Computed values

At the r2SCAN with HSE06 band edges level, Si-site Al (AlSi) in K2Si2O5 [Cc] (4a (0.1, 0.27, 0.22)) shows a number of unpaired electrons per defect of charge 0 of 1 and a number of unpaired electrons per defect of charge -1 of 0.00.

According to r2SCAN with HSE06 band edges, vanadium-site W (W_V) in IrV3O9 [C2/c] (site (0.12, 0.1, 0.18), multiplicity 8, Wyckoff letter f) (remark: further charges may be stable) has a number of unpaired electrons per defect of charge +1 of 0.00 and a number of unpaired electrons per defect of charge 0 of 1.

According to r2SCAN with HSE06 band edges, a F interstitial (F_i) in Ba3NF3 [P21/m] (remark: further charges may be stable) has a number of unpaired electrons per defect of charge 0 of 1 and a number of unpaired electrons per defect of charge -1 of 0.00.

At the r2SCAN with HSE06 band edges level, an O interstitial (O_i) in Na3Cd2AsO6 [C2/m] shows a number of unpaired electrons per defect of charge +1 of 1, a number of unpaired electrons per defect of charge 0 of 0.00 and a number of unpaired electrons per defect of charge -1 of 1.

At the r2SCAN with HSE06 band edges level, Ga vacancy in CdGa4As4Se [R3m] (site 3a at 0 0 0.2) (remark: further charges may be stable) shows a number of unpaired electrons per defect of charge +1 of 0.00, a number of unpaired electrons per defect of charge -2 of 1 and a number of unpaired electrons per defect of charge -3 of 0.00.

According to r2SCAN+rVV10 with HSE06 band edges, S-site N (NS) in Pd3P2S8 [P-3m1] (6i site at (0.18, 0.82, 0.19)) has a number of unpaired electrons per defect of charge +1 of 0.00, a number of unpaired electrons per defect of charge 0 of 1 and a number of unpaired electrons per defect of charge -1 of 0.00.

According to r2SCAN with HSE06 band edges, Nb on Te's site in K2TeO3 [P-3] has a number of unpaired electrons per defect of charge +1 of 0.00, a number of unpaired electrons per defect of charge 0 of 1 and a number of unpaired electrons per defect of charge -1 of 0.00.

At the r2SCAN with HSE06 band edges level, Mg on Al's site in AgCd2AlO4 [I-42m] (remark: further charges may be stable) shows a number of unpaired electrons per defect of charge 0 of 1 and a number of unpaired electrons per defect of charge -1 of 0.00.